Computed values

1. slab model of the tetragonal HfO₂ (110) surface (P42/nmc, free-standing, 8 cation layers), indices referred to a 3.6 × 3.6 × 5.2 Å cell, in-plane lattice parameters optimized, as-cut areas used, clean surfaces: LDA on r2SCAN+rVV10 geometries (remark: not checked against measurements) E_surf (mean of both faces) 2.0 J/m2, relative energy ΔE referenced to monoclinic P21/c bulk 512.5 meV per cation, E_rel of the parent crystal (reference: bulk monoclinic P21/c) 114.6 meV per cation, magnitude of the vacuum potential step across the slab 0.01 eV
2. slab model of the monoclinic Hf₀.₅Zr₀.₅O₂ (010) surface (P21/c, free-standing, 2 cation layers), plane-by-plane Hf/Zr ordering, uncovered surfaces: r2SCAN on r2SCAN+rVV10 geometries (remark: not checked against measurements; it may have no barrier to the lower form; only metastable) E_surf (mean of both faces) 2.2 J/m2, relative energy ΔE referenced to monoclinic P21/c bulk 1816.7 meV per cation, magnitude of the vacuum potential step across the slab 0.25 eV
3. a free-standing (010) film of 6 cation layers cut from monoclinic (P21/c) ZrO2, with 2 HCl taken up on each face per 27 Å² cell: LDA on r2SCAN+rVV10 geometries (remark: not checked against measurements) E_surf (mean of both faces, relative to the crystal and free HCl at 0 K) -0.5 J/m2, excess energy over the bulk monoclinic (P21/c) polymorph and free HCl molecules at 0 K -132.1 meV per cation, ΔE_ads per HCl vs. the bare slab (exothermic if negative) -1.718 eV